Simulation summary

1. β-phase Si3N4 (0001) surface with areal densities of 6.0 NH2/nm² and 6.0 NH/nm², band of the symmetric N-H stretch of weakly hydrogen-bonded NH2 bonded to Si (2 modes per cell) at the reacting site after the step Ru(dmbd)(CO)3 → Ru(dmbd)(CO)2* + CO (dmbd = 2,3-dimethylbutadiene), 1.5 nm² cell: rev-vdW-DF2 (remark: not checked against measurements; the product may have lower forms) infrared band strength per cell for out-of-plane polarisation 15 km/mol
2. clean GaN(10-10) slab, band of the umbrella of CH3 bonded to Si (3 modes per cell) at the reacting site after the step SiMe3(NMe2) → SiMe3* + NMe2*, 1.0 nm² cell: DFT (PBEsol) (remark: not checked against measurements; the product may have lower forms) infrared band strength per cell for out-of-plane polarisation 21 km/mol
3. amorphous InGaZnO4 surface model (OH coverage = 6.9 nm⁻²), band of the bend of OH bonded to Ga and In (the 2nd highest in wavenumber of 3 such; one mode per cell) at the reacting site before the step O-H* + O-AlMe2* → (O)2AlMe* + CH4 (earlier: AlMe3 monomer binds at O-H and loses Me as CH4), 1.2 nm² cell: DFT (PBEsol) (remark: not checked against measurements; one small patch, and a learned potential made the glass) infrared band strength per cell for out-of-plane polarisation 30 km/mol
4. low-cristobalite SiO2(101) (single-silanol coverage: 4.9 nm⁻²), band of the Si-O stretch of O bonded to Hf and Si (mixed with the bend of OH bonded to Hf and Si; one mode per cell) at the reacting site after the step O-HfCl3* + N2H4 → O-HfCl2(NHNH2)* + HCl (earlier: HfCl4 binds at O-H and loses Cl as HCl), 1.6 nm² cell: DFT (PBEsol) (remark: not checked against measurements; another conformer than in r2SCAN+rVV10; the product may have lower forms) infrared band strength per cell for out-of-plane polarisation 140 km/mol
5. bare Mo(110) surface, band of the rock of CH3 bonded to Mo and Si (mixed with the rock of CH3 bonded to Si; the highest in wavenumber of 3 such; one mode per cell) at the reacting site before the step Cl* + SiMe3* → SiMe3Cl (earlier: SiMe3Cl dissociates at its bond to Cl), 1.1 nm² cell: rev-vdW-DF2 (remark: not checked against measurements) infrared band strength per cell for out-of-plane polarisation 27 km/mol
6. Si(100)-(2×1), with one H on each dimer atom, band of the Si-H stretch of SiH bonded to three Si (2 modes per cell) at the reacting site after the step Si-H* + CoCp2 → Si-C5H5* + CoH(C5H5), 1.2 nm² cell: rev-vdW-DF2 (remark: not checked against measurements; the product may have lower forms) infrared band strength per cell for out-of-plane polarisation 22 km/mol
7. α-Al2O3(0001) (hydroxylated, bridging OH: 15.3 nm⁻²), band of the C-C stretch of CH3 bonded to C (mixed with the rock of CH3 bonded to C; one mode per cell) at the reacting site after the step O-H* + Ru(EtCp)2 → O-Ru(EtCp)* + EtCpH, 1.4 nm² cell: DFT (PBEsol) (remark: not checked against measurements; the product may have lower forms; rough, from few k-points) IR intensity per cell summed over both in-plane directions 1.3 km/mol
8. Ru(0001) with 0.25 ML of O in hcp hollows, (2×2), band of the C-H stretch of CH2 bonded to C and two Ru (the lower in wavenumber of 2 such; one mode per cell) at the reacting site after the step ZnEt2 → ZnEt* + Et*, 1.0 nm² cell: r2SCAN+rVV10 (remark: not checked against measurements; the product may have lower forms) infrared band strength per cell for out-of-plane polarisation 2.5 km/mol
9. otherwise H-covered Ge(110), band of the Ge-H stretch of GeH bonded to three Ge (2 modes per cell) at the reacting site after the step B2H6(g) → BH3* + BH3(g) (at two bonded surface atoms (bare Ge and bare Ge)), 1.4 nm² cell: r2SCAN+rVV10 (remark: not checked against measurements; the product may have lower forms) infrared band strength per cell for out-of-plane polarisation 23 km/mol
10. hydroxylated monoclinic HfO2(-111), with 2.3 terminal OH and 2.3 bridging OH per nm², band of the bend of CH bonded to two C and Ru (the 4th highest in wavenumber of 4 such; 6 modes per cell) at the reacting site after the step O-H* + Ru(EtCp)(dmpd) → O-Ru(EtCp)* + Hdmpd (dmpd = 2,4-dimethylpentadienyl), 1.3 nm² cell: DFT (PBEsol) (remark: not checked against measurements; the product may have lower forms) infrared band strength per cell for out-of-plane polarisation 18 km/mol
11. saturated AlN(10-10) with one Al–NH2 bond per topmost Al and one N–H bond per topmost N, band of the rock of NH2 bonded to Al and Mo (one mode per cell) at the reacting site after the step N-H* + MoO2Cl2 → N-MoO2Cl* + HCl, 0.9 nm² cell: rev-vdW-DF2 (remark: not checked against measurements; the product may have lower forms; less sure, as it couples to atoms that were held) infrared band strength per cell for out-of-plane polarisation 1.0 km/mol
12. hydroxylated h-La2O3(0001) slab carrying 10.0 OH groups per nm², band of the bend of OH bonded to Hf and La (mixed with the bend of OH bonded to three La; one mode per cell) at the reacting site after the step O-H* + O-HfCl3* → (O)2HfCl2* + HCl (earlier: HfCl4 binds at O-H and loses Cl as HCl), 1.2 nm² cell: DFT (PBEsol) (remark: not checked against measurements; one of several forms of this termination; the product may have lower forms) infrared band strength per cell for out-of-plane polarisation 16 km/mol
13. bare Rh(111) surface, band of the symmetric Rh-F stretch of F bonded to three Rh (one mode per cell) at the reacting site before the step F* + BF2* → BF3 (earlier: BF3 dissociates at its bond to F), 1.0 nm² cell: r2SCAN+rVV10 (remark: not checked against measurements) infrared band strength per cell for out-of-plane polarisation 4.4 km/mol
14. bare W(110) surface, band of the C-O stretch of O bonded to C and W (mixed with the antisymmetric deformation of CH3 bonded to C; the higher in wavenumber of 2 such; one mode per cell) at the reacting site after the step Ru(dmbd)(CO)3 → Ru(dmbd)(CO)2* + CO* (dmbd = 2,3-dimethylbutadiene), 1.1 nm² cell: r2SCAN+rVV10 (remark: not checked against measurements; the product may have lower forms) infrared band strength per cell for out-of-plane polarisation 12 km/mol
15. TiN(111) with a full next-N-site layer of O, one in three of them bearing H, band of the symmetric Ti-O stretch of OH bonded to three Ti (mixed with the symmetric Ti-O stretch of O bonded to three Ti; the lower in wavenumber of 2 such; one mode per cell), 0.9 nm² cell: DFT (PBEsol) (remark: not checked against measurements; an idealized termination) infrared band strength per cell for out-of-plane polarisation 0.6 km/mol
16. bare Ir(111) surface, band of the skeletal bend at CH bonded to two C and Ru (mixed with the antisymmetric Ru-C stretch of CH bonded to two C and Ru; the lower in wavenumber of 2 such; 2 modes per cell) at the reacting site after the step RuCp2 → Ru(C5H5)* + C5H5*, 1.0 nm² cell: r2SCAN+rVV10 (remark: not checked against measurements; the product may have lower forms) infrared band strength per cell for out-of-plane polarisation 0.1 km/mol
17. hydroxylated MgO(111) with 13.1 bridging OH groups per nm², band of the Mo-O stretch of O bonded to three Mg and Mo (mixed with the symmetric Mg-O stretch of O bonded to three Mg and Mo; skeletal bend at Mg bonded to six O; one mode per cell) at the reacting site after the step O-H* + MoO2Cl2 → O-MoO2Cl* + HCl, 0.9 nm² cell: rev-vdW-DF2 (remark: not checked against measurements; the product may have lower forms) infrared band strength per cell for out-of-plane polarisation 93 km/mol